Simulation summary

Formula  Symmetry  Case  Method  Result
N-decorated Σ7 (21-30)[0001] STGB of HCP Ru  -  interstitial, 3.28 solute atoms per nm²  r2SCAN meta-GGA  smallest distance between an nitrogen atom and any ruthenium atom 1.91 Å; net Bader charge of the N solute atom -1.07 e; expansion normal to the boundary relative to the clean boundary 0.10 Å
ruthenium aluminide  Pm-3m  diffusion of interstitial N, at the highest saddle for diffusion in three dimensions, N next to 2 Ru and 2 Al  r2SCAN meta-GGA  closest N-Ru contact 1.83 Å; closest N-Al contact 1.98 Å; N offset from the nearest ideal Ru position 1.57 Å; N jump distance 1.49 Å